Relaxed structures from a DFT study of the fcc Al(111) / B20 CoSi(001) junction

They can include metastable forms and reference structures, such as a clean host or a free molecule. Learned potentials proposed many of the starting structures, and made any amorphous part.

The stack (72 Al, 50 Co and 50 Si atoms), relaxed in r2SCAN under constraints:
172
Lattice="9.9919 0 0 0.1958 9.9881 0 0 0 35" pbc="T T F"
Al 8.431 0.428 6.5
Al 1.116 1.094 6.5
Al 3.794 1.76 6.5
Al 6.471 2.426 6.5
Al 9.149 3.092 6.5
Al 1.835 3.758 6.5
Al 4.512 4.424 6.5
Al 7.19 5.09 6.5
Al 9.867 5.755 6.5
Al 2.553 6.421 6.5
Al 5.23 7.087 6.5
Al 7.908 7.753 6.5
Al 0.594 8.419 6.5
Al 3.271 9.085 6.5
Al 5.949 9.751 6.5
Al 4.211 0.21 8.841
Al 6.888 0.875 8.841
Al 9.566 1.541 8.841
Al 2.251 2.207 8.841
Al 4.929 2.873 8.841
Al 7.606 3.539 8.841
Al 0.292 4.205 8.841
Al 2.97 4.871 8.841
Al 5.647 5.537 8.841
Al 8.325 6.202 8.841
Al 1.01 6.868 8.841
Al 3.688 7.534 8.841
Al 6.366 8.2 8.841
Al 9.043 8.866 8.841
Al 1.729 9.532 8.841
Al 2.666 0.671 11.112
Al 4.093 5.99 11.138
Al 9.492 7.327 11.133
Al 5.367 1.321 11.19
Al 8.024 2.004 11.198
Al 0.706 2.66 11.178
Al 3.395 3.334 11.176
Al 8.724 4.667 11.185
Al 1.416 5.318 11.207
Al 6.788 6.621 11.178
Al 2.131 7.99 11.166
Al 4.852 8.661 11.162
Al 7.497 9.333 11.154
Al 10.176 9.972 11.217
Al 6.074 3.996 11.255
Al 5.217 7.096 13.437
Al 7.986 7.783 13.371
Al 3.303 9.148 13.411
Al 1.215 1.103 13.513
Al 3.822 1.741 13.45
Al 9.117 3.159 13.54
Al 1.848 3.784 13.531
Al 9.861 5.841 13.545
Al 2.533 6.509 13.515
Al 8.465 0.452 13.57
Al 6.506 2.441 13.624
Al 4.502 4.463 13.578
Al 6.015 9.744 13.663
Al 0.621 8.473 13.768
Al 7.182 5.18 13.907
Al 9.831 1.643 15.635
Al 6.673 7.687 15.613
Al 4.631 2.745 15.699
Al 0.221 4.348 15.739
Al 3.677 7.822 15.7
Al 2.878 5.064 15.802
Al 2.569 0.996 16.093
Al 0.946 7.028 16.137
Al 7.553 3.441 16.188
Al 5.484 5.331 16.192
Al 9.043 8.994 16.166
Al 5.219 0.064 16.285
Si 3.038 3.329 17.728
Co 1.432 5.158 17.68
Si 9.015 5.421 17.739
Co 3.542 9.205 17.667
Co 9.309 1.07 17.766
Si 7.017 1.373 17.805
Co 5.551 3.26 17.759
Co 7.538 7.246 17.757
Si 5.17 7.427 17.812
Si 1.186 9.379 17.764
Si 0.446 3.111 18.412
Si 4.42 1.194 18.54
Co 4.089 5.393 18.519
Si 2.561 7.137 18.453
Co 1.984 1.374 18.57
Co 8.044 3.368 18.642
Si 6.589 5.181 18.563
Co 10.133 7.373 18.552
Si 8.528 9.117 18.632
Co 6.105 9.403 18.631
Co 9.929 4.948 19.838
Si 0.2 0.768 19.914
Co 7.837 0.968 19.921
Si 6.25 2.778 19.941
Co 3.902 3 19.853
Si 2.276 4.774 19.872
Si 8.342 6.779 19.932
Co 5.981 6.986 19.898
Si 4.333 8.782 19.924
Co 2.023 8.949 19.856
Si 2.83 1.047 20.705
Si 8.902 3.037 20.726
Si 4.913 5.043 20.684
Co 3.385 6.799 20.745
Si 0.968 7.019 20.684
Si 6.972 9.038 20.75
Co 5.249 0.829 20.78
Co 1.319 2.814 20.752
Co 7.363 4.817 20.781
Co 9.428 8.786 20.781
Co 9.444 1.225 22.037
Co 5.47 3.241 22.03
Co 1.521 5.221 22.013
Co 7.559 7.225 22.039
Co 3.588 9.221 22.033
Si 7.084 1.423 22.087
Si 3.129 3.42 22.062
Si 9.178 5.408 22.068
Si 5.198 7.407 22.076
Si 1.254 9.404 22.068
Si 4.448 1.155 22.888
Co 2.028 1.385 22.921
Si 0.508 3.151 22.877
Co 8.067 3.383 22.927
Si 6.533 5.15 22.884
Co 4.102 5.381 22.919
Si 2.575 7.142 22.873
Co 0.153 7.37 22.92
Si 8.616 9.141 22.891
Co 6.174 9.378 22.933
Si 0.203 0.786 24.23
Co 7.853 0.97 24.185
Si 6.237 2.783 24.23
Co 3.896 2.967 24.185
Si 2.279 4.781 24.23
Co 9.93 4.965 24.185
Si 8.313 6.778 24.23
Co 5.972 6.963 24.185
Si 4.356 8.776 24.23
Co 2.015 8.96 24.185
Si 2.839 1.049 25.046
Si 8.873 3.047 25.046
Si 4.916 5.045 25.046
Si 0.958 7.042 25.046
Si 6.992 9.04 25.046
Co 5.272 0.819 25.095
Co 1.315 2.817 25.095
Co 7.349 4.814 25.095
Co 3.392 6.812 25.095
Co 9.426 8.81 25.095
Co 9.433 1.236 26.346
Co 5.476 3.234 26.346
Co 1.518 5.231 26.346
Co 7.552 7.229 26.346
Co 3.595 9.227 26.346
Si 7.092 1.42 26.391
Si 3.135 3.418 26.391
Si 9.169 5.415 26.391
Si 5.211 7.413 26.391
Si 1.254 9.411 26.391
Si 4.456 1.156 27.207
Si 0.498 3.154 27.207
Si 6.532 5.151 27.207
Si 2.575 7.149 27.207
Si 8.609 9.147 27.207
Co 2.022 1.386 27.256
Co 8.057 3.384 27.256
Co 4.099 5.382 27.256
Co 10.133 7.379 27.256
Co 6.176 9.377 27.256

The stack (75 Al, 50 Co and 50 Si atoms, net moment 0.5 μB), relaxed in r2SCAN under constraints:
175
Lattice="9.9919 0 0 0.1958 9.9881 0 0 0 35" pbc="T T F"
Al 8.431 0.428 6.5
Al 1.116 1.094 6.5
Al 3.794 1.76 6.5
Al 6.471 2.426 6.5
Al 9.149 3.092 6.5
Al 1.835 3.758 6.5
Al 4.512 4.424 6.5
Al 7.19 5.09 6.5
Al 9.867 5.755 6.5
Al 2.553 6.421 6.5
Al 5.23 7.087 6.5
Al 7.908 7.753 6.5
Al 0.594 8.419 6.5
Al 3.271 9.085 6.5
Al 5.949 9.751 6.5
Al 4.211 0.21 8.841
Al 6.888 0.875 8.841
Al 9.566 1.541 8.841
Al 2.251 2.207 8.841
Al 4.929 2.873 8.841
Al 7.606 3.539 8.841
Al 0.292 4.205 8.841
Al 2.97 4.871 8.841
Al 5.647 5.537 8.841
Al 8.325 6.202 8.841
Al 1.01 6.868 8.841
Al 3.688 7.534 8.841
Al 6.366 8.2 8.841
Al 9.043 8.866 8.841
Al 1.729 9.532 8.841
Al 0.705 2.672 11.148
Al 4.096 6.005 11.148
Al 2.684 0.676 11.165
Al 5.339 1.344 11.206
Al 8.021 1.994 11.168
Al 3.39 3.322 11.192
Al 6.06 3.994 11.163
Al 8.741 4.675 11.161
Al 1.425 5.322 11.19
Al 6.785 6.672 11.186
Al 9.466 7.343 11.16
Al 2.142 8.01 11.18
Al 4.838 8.659 11.177
Al 7.501 9.337 11.174
Al 0.198 9.985 11.199
Al 1.135 1.127 13.477
Al 6.495 2.446 13.531
Al 9.148 3.109 13.468
Al 1.847 3.755 13.543
Al 4.51 4.47 13.468
Al 7.173 5.136 13.476
Al 9.884 5.805 13.507
Al 2.529 6.491 13.488
Al 7.931 7.823 13.517
Al 3.323 9.106 13.503
Al 8.473 0.461 13.553
Al 5.254 7.133 13.571
Al 5.96 9.815 13.602
Al 3.773 1.77 13.685
Al 0.599 8.455 13.679
Al 0.232 4.235 15.731
Al 2.87 5.027 15.684
Al 8.262 6.292 15.717
Al 1.98 9.674 15.732
Al 9.721 1.568 15.842
Al 5.035 3.05 15.771
Al 7.632 3.672 15.8
Al 7.066 0.901 15.93
Al 5.604 5.643 15.949
Al 3.71 7.619 15.893
Al 6.453 8.244 15.857
Al 9.177 8.893 16.232
Al 4.421 0.386 16.321
Al 1.028 6.962 16.279
Al 2.384 2.411 16.429
Co 6.777 6.68 17.82
Co 2.732 8.668 17.85
Co 8.598 0.699 17.855
Co 0.835 4.761 17.924
Si 0.968 0.508 17.987
Co 4.556 2.539 17.979
Si 6.985 2.5 17.966
Si 9.151 6.454 18.034
Si 5.137 8.44 18.018
Si 3.173 4.425 18.07
Si 9.629 2.75 18.592
Si 5.666 4.696 18.615
Si 7.711 8.719 18.64
Co 5.994 0.478 18.761
Si 3.489 0.68 18.759
Co 8.094 4.476 18.761
Co 4.167 6.476 18.795
Si 1.76 6.746 18.758
Co 10.136 8.49 18.758
Co 2.029 2.477 18.855
Co 0.121 0.916 20.06
Si 7.795 1.095 20.076
Co 6.165 2.89 20.057
Co 2.249 4.898 20.098
Si 9.897 5.069 20.089
Co 8.255 6.904 20.051
Si 5.942 7.059 20.088
Co 4.281 8.874 20.081
Si 1.934 9.075 20.104
Si 3.836 3.065 20.155
Si 5.16 0.823 20.887
Si 1.174 2.827 20.926
Co 8.764 3.055 20.94
Si 7.242 4.822 20.875
Si 3.306 6.819 20.912
Co 0.853 7.059 20.949
Si 9.304 8.83 20.882
Co 6.883 9.045 20.936
Co 2.714 1.041 20.98
Co 4.83 5.04 20.952
Co 8.551 0.648 22.213
Si 6.951 2.454 22.248
Co 4.612 2.63 22.237
Co 0.642 4.647 22.227
Co 6.687 6.635 22.215
Co 2.717 8.628 22.224
Si 0.898 0.453 22.257
Si 2.999 4.452 22.272
Si 9.025 6.449 22.25
Si 5.073 8.442 22.256
Co 5.976 0.486 23.112
Si 3.548 0.718 23.068
Co 2.011 2.483 23.12
Si 9.574 2.721 23.056
Co 8.052 4.484 23.111
Si 5.633 4.72 23.06
Co 4.102 6.481 23.118
Si 1.663 6.717 23.065
Co 10.122 8.484 23.109
Si 7.701 8.711 23.051
Co 0.144 0.909 24.378
Si 7.795 1.094 24.423
Co 6.179 2.907 24.378
Si 3.838 3.091 24.423
Co 2.221 4.905 24.378
Si 9.872 5.089 24.423
Co 8.255 6.902 24.378
Si 5.914 7.086 24.423
Co 4.298 8.9 24.378
Si 1.957 9.084 24.423
Si 5.159 0.83 25.239
Si 1.201 2.827 25.239
Si 7.235 4.825 25.239
Si 3.278 6.823 25.239
Si 9.312 8.82 25.239
Co 2.725 1.06 25.288
Co 8.76 3.058 25.288
Co 4.802 5.055 25.288
Co 0.844 7.053 25.288
Co 6.879 9.05 25.288
Co 8.556 0.643 26.539
Co 4.599 2.641 26.539
Co 0.641 4.638 26.539
Co 6.675 6.636 26.539
Co 2.718 8.634 26.539
Si 0.905 0.459 26.584
Si 6.94 2.457 26.584
Si 2.982 4.454 26.584
Si 9.016 6.452 26.584
Si 5.059 8.449 26.584
Co 5.975 0.493 27.449
Si 3.542 0.723 27.4
Co 2.018 2.49 27.449
Si 9.576 2.72 27.4
Co 8.052 4.488 27.449
Si 5.619 4.718 27.4
Co 4.095 6.485 27.449
Si 1.661 6.716 27.4
Co 10.129 8.483 27.449
Si 7.695 8.713 27.4

The stack (74 Al, 50 Co and 50 Si atoms, net moment 1 μB), relaxed in r2SCAN under constraints:
174
Lattice="9.9919 0 0 0.1958 9.9881 0 0 0 35" pbc="T T F"
Al 8.431 0.428 6.5
Al 1.116 1.094 6.5
Al 3.794 1.76 6.5
Al 6.471 2.426 6.5
Al 9.149 3.092 6.5
Al 1.835 3.758 6.5
Al 4.512 4.424 6.5
Al 7.19 5.09 6.5
Al 9.867 5.755 6.5
Al 2.553 6.421 6.5
Al 5.23 7.087 6.5
Al 7.908 7.753 6.5
Al 0.594 8.419 6.5
Al 3.271 9.085 6.5
Al 5.949 9.751 6.5
Al 4.211 0.21 8.841
Al 6.888 0.875 8.841
Al 9.566 1.541 8.841
Al 2.251 2.207 8.841
Al 4.929 2.873 8.841
Al 7.606 3.539 8.841
Al 0.292 4.205 8.841
Al 2.97 4.871 8.841
Al 5.647 5.537 8.841
Al 8.325 6.202 8.841
Al 1.01 6.868 8.841
Al 3.688 7.534 8.841
Al 6.366 8.2 8.841
Al 9.043 8.866 8.841
Al 1.729 9.532 8.841
Al 2.682 0.665 11.122
Al 5.364 1.318 11.203
Al 8.017 1.994 11.16
Al 0.703 2.671 11.151
Al 3.395 3.326 11.169
Al 6.07 3.984 11.183
Al 8.741 4.674 11.172
Al 1.426 5.333 11.169
Al 4.114 6.006 11.158
Al 6.799 6.654 11.213
Al 9.472 7.333 11.178
Al 2.158 7.98 11.197
Al 4.849 8.658 11.177
Al 7.496 9.317 11.177
Al 10.175 9.972 11.164
Al 1.124 1.08 13.403
Al 8.441 0.456 13.495
Al 3.822 1.73 13.48
Al 9.136 3.112 13.474
Al 1.846 3.809 13.474
Al 4.502 4.491 13.477
Al 5.296 7.127 13.541
Al 3.31 9.093 13.473
Al 6.516 2.433 13.588
Al 7.208 5.1 13.569
Al 9.878 5.793 13.581
Al 2.539 6.423 13.599
Al 7.92 7.827 13.581
Al 0.642 8.43 13.586
Al 5.981 9.779 13.794
Al 2.197 2.211 15.586
Al 4.787 2.983 15.643
Al 9.562 1.557 15.721
Al 3.743 7.571 15.704
Al 0.186 4.156 15.758
Al 8.338 6.268 15.803
Al 5.723 5.6 15.864
Al 9.163 8.978 15.889
Al 1.934 9.591 15.86
Al 4.464 0.33 16.229
Al 2.968 4.906 16.173
Al 0.997 6.802 16.238
Al 6.508 8.324 16.233
Al 7.362 3.202 16.294
Co 9.056 0.525 17.81
Co 5.233 2.44 17.845
Co 1.201 4.682 17.843
Co 7.113 6.529 17.816
Co 3.241 8.634 17.782
Si 6.754 0.722 17.854
Si 2.818 2.793 17.892
Si 8.784 4.764 17.89
Si 4.756 6.766 17.935
Si 0.825 8.772 17.997
Si 0.201 2.54 18.511
Si 6.18 4.488 18.59
Si 2.277 6.557 18.645
Si 8.242 8.493 18.582
Si 4.114 0.517 18.719
Co 1.687 0.773 18.734
Co 7.745 2.749 18.702
Co 3.761 4.755 18.718
Co 9.79 6.761 18.693
Co 5.844 8.724 18.701
Si 9.884 0.184 20.03
Co 7.565 0.332 19.983
Si 5.966 2.13 20.041
Co 3.608 2.353 19.996
Si 1.969 4.157 20.023
Co 9.63 4.336 19.967
Si 7.991 6.142 20.009
Co 5.655 6.322 19.994
Si 4.056 8.161 20.044
Co 1.735 8.347 20.017
Si 2.528 0.428 20.841
Si 8.591 2.415 20.816
Si 4.617 4.404 20.829
Si 0.649 6.406 20.81
Si 6.696 8.395 20.819
Co 4.97 0.175 20.893
Co 1.014 2.204 20.873
Co 7.045 4.178 20.872
Co 3.083 6.188 20.888
Co 9.115 8.176 20.868
Co 9.13 0.603 22.149
Co 5.177 2.598 22.146
Co 1.208 4.601 22.143
Co 7.249 6.588 22.143
Si 6.794 0.786 22.181
Si 2.828 2.792 22.189
Si 8.859 4.784 22.173
Si 4.903 6.782 22.185
Co 3.292 8.599 22.157
Si 0.939 8.784 22.185
Si 4.154 0.524 22.998
Co 1.721 0.761 23.043
Si 0.194 2.523 22.985
Co 7.761 2.756 23.039
Si 6.23 4.519 22.982
Co 3.802 4.757 23.042
Si 2.265 6.518 22.987
Co 9.833 6.748 23.037
Si 8.303 8.513 22.981
Co 5.881 8.74 23.04
Si 9.895 0.155 24.349
Co 7.554 0.339 24.304
Si 5.937 2.153 24.349
Co 3.596 2.337 24.304
Si 1.98 4.151 24.349
Co 9.63 4.335 24.304
Si 8.014 6.148 24.349
Co 5.673 6.332 24.304
Si 4.056 8.146 24.349
Co 1.715 8.33 24.304
Co 4.973 0.189 25.214
Si 2.539 0.419 25.165
Co 1.015 2.187 25.214
Si 8.574 2.417 25.165
Co 7.05 4.184 25.214
Si 4.616 4.414 25.165
Co 3.092 6.182 25.214
Si 0.659 6.412 25.165
Co 9.126 8.179 25.214
Si 6.693 8.41 25.165
Co 9.134 0.606 26.465
Si 6.793 0.79 26.51
Co 5.176 2.603 26.465
Si 2.835 2.788 26.51
Co 1.219 4.601 26.465
Si 8.869 4.785 26.51
Co 7.253 6.599 26.465
Si 4.912 6.783 26.51
Co 3.295 8.596 26.465
Si 0.954 8.78 26.51
Si 4.156 0.526 27.326
Si 0.199 2.524 27.326
Si 6.233 4.521 27.326
Si 2.275 6.519 27.326
Si 8.31 8.517 27.326
Co 1.723 0.756 27.375
Co 7.757 2.754 27.375
Co 3.799 4.752 27.375
Co 9.834 6.749 27.375
Co 5.876 8.747 27.375

One of the parted halves (75 Al atoms), relaxed in r2SCAN with the first 30 atoms held:
75
Lattice="9.9919 0 0 0.1958 9.9881 0 0 0 35" pbc="T T F"
Al 8.431 0.428 6.5
Al 1.116 1.094 6.5
Al 3.794 1.76 6.5
Al 6.471 2.426 6.5
Al 9.149 3.092 6.5
Al 1.835 3.758 6.5
Al 4.512 4.424 6.5
Al 7.19 5.09 6.5
Al 9.867 5.755 6.5
Al 2.553 6.421 6.5
Al 5.23 7.087 6.5
Al 7.908 7.753 6.5
Al 0.594 8.419 6.5
Al 3.271 9.085 6.5
Al 5.949 9.751 6.5
Al 4.211 0.21 8.841
Al 6.888 0.875 8.841
Al 9.566 1.541 8.841
Al 2.251 2.207 8.841
Al 4.929 2.873 8.841
Al 7.606 3.539 8.841
Al 0.292 4.205 8.841
Al 2.97 4.871 8.841
Al 5.647 5.537 8.841
Al 8.325 6.202 8.841
Al 1.01 6.868 8.841
Al 3.688 7.534 8.841
Al 6.366 8.2 8.841
Al 9.043 8.866 8.841
Al 1.729 9.532 8.841
Al 2.68 0.66 11.191
Al 5.357 1.325 11.191
Al 8.035 1.991 11.191
Al 0.721 2.657 11.192
Al 3.398 3.323 11.191
Al 6.076 3.989 11.191
Al 8.754 4.654 11.191
Al 1.439 5.321 11.191
Al 4.117 5.986 11.191
Al 6.794 6.652 11.191
Al 9.472 7.318 11.191
Al 2.158 7.984 11.191
Al 4.835 8.65 11.191
Al 7.513 9.316 11.191
Al 0.199 9.981 11.191
Al 8.464 0.444 13.544
Al 1.149 1.11 13.544
Al 3.826 1.776 13.544
Al 6.504 2.442 13.544
Al 9.182 3.108 13.544
Al 1.868 3.774 13.544
Al 4.545 4.439 13.545
Al 7.223 5.105 13.544
Al 9.9 5.771 13.544
Al 2.586 6.437 13.544
Al 5.263 7.103 13.544
Al 7.941 7.769 13.544
Al 0.627 8.435 13.545
Al 3.304 9.101 13.544
Al 5.982 9.767 13.544
Al 4.248 0.231 15.915
Al 6.925 0.898 15.915
Al 9.603 1.563 15.915
Al 2.289 2.229 15.915
Al 4.966 2.895 15.916
Al 7.644 3.561 15.915
Al 0.329 4.227 15.915
Al 3.007 4.892 15.916
Al 5.685 5.558 15.915
Al 8.362 6.224 15.916
Al 1.047 6.89 15.917
Al 3.725 7.556 15.914
Al 6.403 8.222 15.914
Al 9.08 8.888 15.915
Al 1.766 9.553 15.915

One of the parted halves (50 Co and 50 Si atoms), relaxed in r2SCAN with the first 40 atoms held:
100
Lattice="9.9919 0 0 0.1958 9.9881 0 0 0 35" pbc="T T F"
Co 0.144 0.909 24.378
Si 7.795 1.094 24.423
Co 6.179 2.907 24.378
Si 3.838 3.091 24.423
Co 2.221 4.905 24.378
Si 9.872 5.089 24.423
Co 8.255 6.902 24.378
Si 5.914 7.086 24.423
Co 4.298 8.9 24.378
Si 1.957 9.084 24.423
Si 5.159 0.83 25.239
Si 1.201 2.827 25.239
Si 7.235 4.825 25.239
Si 3.278 6.823 25.239
Si 9.312 8.82 25.239
Co 2.725 1.06 25.288
Co 8.76 3.058 25.288
Co 4.802 5.055 25.288
Co 0.844 7.053 25.288
Co 6.879 9.05 25.288
Co 8.556 0.643 26.539
Co 4.599 2.641 26.539
Co 0.641 4.638 26.539
Co 6.675 6.636 26.539
Co 2.718 8.634 26.539
Si 0.905 0.459 26.584
Si 6.94 2.457 26.584
Si 2.982 4.454 26.584
Si 9.016 6.452 26.584
Si 5.059 8.449 26.584
Co 5.975 0.493 27.449
Si 3.542 0.723 27.4
Co 2.018 2.49 27.449
Si 9.576 2.72 27.4
Co 8.052 4.488 27.449
Si 5.619 4.718 27.4
Co 4.095 6.485 27.449
Si 1.661 6.716 27.4
Co 10.129 8.483 27.449
Si 7.695 8.713 27.4
Si 0.978 0.383 18.017
Si 7.012 2.38 18.017
Si 3.054 4.378 18.017
Si 9.089 6.376 18.017
Si 5.131 8.373 18.017
Co 8.597 0.661 18.061
Co 4.64 2.659 18.061
Co 0.682 4.657 18.061
Co 6.717 6.655 18.061
Co 2.759 8.652 18.061
Si 3.554 0.692 18.58
Si 9.589 2.689 18.58
Si 5.631 4.687 18.58
Si 1.674 6.685 18.58
Si 7.708 8.682 18.58
Co 5.964 0.443 18.814
Co 2.007 2.44 18.814
Co 8.041 4.438 18.814
Co 4.083 6.436 18.814
Co 10.118 8.433 18.814
Co 0.161 0.908 20.097
Si 7.788 1.084 20.11
Co 6.196 2.906 20.097
Si 3.831 3.082 20.11
Co 2.238 4.903 20.097
Si 9.865 5.079 20.11
Co 8.272 6.901 20.097
Si 5.908 7.077 20.11
Co 4.315 8.898 20.097
Si 1.95 9.074 20.11
Si 5.145 0.834 20.893
Si 1.187 2.832 20.893
Si 7.221 4.829 20.893
Si 3.264 6.827 20.893
Si 9.298 8.825 20.893
Co 2.717 1.048 20.957
Co 8.751 3.045 20.957
Co 4.794 5.043 20.957
Co 0.836 7.041 20.957
Co 6.87 9.038 20.957
Co 8.553 0.644 22.229
Co 4.595 2.642 22.229
Co 0.638 4.639 22.229
Co 6.672 6.637 22.229
Co 2.714 8.634 22.229
Si 0.908 0.456 22.269
Si 6.942 2.453 22.269
Si 2.985 4.451 22.269
Si 9.019 6.449 22.269
Si 5.061 8.446 22.269
Co 5.969 0.493 23.119
Si 3.538 0.723 23.069
Co 2.012 2.49 23.119
Si 9.573 2.721 23.069
Co 8.046 4.488 23.119
Si 5.615 4.719 23.069
Co 4.089 6.485 23.119
Si 1.657 6.716 23.069
Co 10.123 8.483 23.119
Si 7.692 8.714 23.069

One of the parted halves (50 Co and 50 Si atoms, net moment 1.8 μB), relaxed in r2SCAN with the first 40 atoms held:
100
Lattice="9.9919 0 0 0.1958 9.9881 0 0 0 35" pbc="T T F"
Co 0.144 0.909 24.378
Si 7.795 1.094 24.423
Co 6.179 2.907 24.378
Si 3.838 3.091 24.423
Co 2.221 4.905 24.378
Si 9.872 5.089 24.423
Co 8.255 6.902 24.378
Si 5.914 7.086 24.423
Co 4.298 8.9 24.378
Si 1.957 9.084 24.423
Si 5.159 0.83 25.239
Si 1.201 2.827 25.239
Si 7.235 4.825 25.239
Si 3.278 6.823 25.239
Si 9.312 8.82 25.239
Co 2.725 1.06 25.288
Co 8.76 3.058 25.288
Co 4.802 5.055 25.288
Co 0.844 7.053 25.288
Co 6.879 9.05 25.288
Co 8.556 0.643 26.539
Co 4.599 2.641 26.539
Co 0.641 4.638 26.539
Co 6.675 6.636 26.539
Co 2.718 8.634 26.539
Si 0.905 0.459 26.584
Si 6.94 2.457 26.584
Si 2.982 4.454 26.584
Si 9.016 6.452 26.584
Si 5.059 8.449 26.584
Co 5.975 0.493 27.449
Si 3.542 0.723 27.4
Co 2.018 2.49 27.449
Si 9.576 2.72 27.4
Co 8.052 4.488 27.449
Si 5.619 4.718 27.4
Co 4.095 6.485 27.449
Si 1.661 6.716 27.4
Co 10.129 8.483 27.449
Si 7.695 8.713 27.4
Si 0.951 0.398 17.942
Si 6.981 2.39 17.939
Si 3.03 4.396 17.948
Si 9.058 6.389 17.938
Si 5.096 8.392 17.929
Co 8.604 0.652 17.993
Co 4.647 2.647 17.999
Co 0.688 4.65 17.993
Co 6.716 6.652 17.97
Co 2.759 8.645 17.988
Si 3.566 0.665 18.499
Si 9.608 2.664 18.509
Si 5.639 4.661 18.508
Si 1.682 6.663 18.523
Si 7.705 8.664 18.508
Co 6 0.45 18.817
Co 2.047 2.449 18.809
Co 8.072 4.442 18.792
Co 4.114 6.44 18.792
Co 10.137 8.432 18.791
Co 0.176 0.931 20.077
Si 7.803 1.11 20.081
Co 6.208 2.923 20.073
Si 3.842 3.104 20.083
Co 2.241 4.918 20.074
Si 9.866 5.108 20.082
Co 8.272 6.945 20.077
Si 5.913 7.099 20.071
Co 4.326 8.919 20.073
Si 1.957 9.096 20.078
Si 5.157 0.848 20.878
Si 1.205 2.849 20.876
Si 7.228 4.851 20.861
Co 4.794 5.054 20.937
Si 3.277 6.845 20.869
Co 0.846 7.053 20.929
Si 9.322 8.843 20.878
Co 2.71 1.059 20.955
Co 8.738 3.068 20.956
Co 6.86 9.035 20.963
Co 8.561 0.649 22.209
Co 4.598 2.645 22.211
Co 0.636 4.642 22.209
Si 9.04 6.473 22.248
Co 6.7 6.642 22.206
Co 2.725 8.64 22.211
Si 0.913 0.459 22.263
Si 6.941 2.453 22.258
Si 2.99 4.462 22.255
Si 5.058 8.454 22.266
Co 5.985 0.503 23.108
Si 3.55 0.725 23.064
Co 2.03 2.505 23.109
Si 9.587 2.721 23.058
Co 8.067 4.517 23.109
Si 5.619 4.721 23.052
Co 4.099 6.49 23.111
Si 1.668 6.72 23.051
Co 10.135 8.488 23.117
Si 7.711 8.725 23.064
